MgHfN2 (R-3m) by r²SCAN shifted to the HSE06 gap -> refractive index at long wavelengths 2.59, electronic permittivity 6.71, refractive index at 589 nm 2.74, birefringence at long wavelengths 0.198, birefringence at 589 nm 0.232, onset of direct absorption at 1 per μm 3.47 eV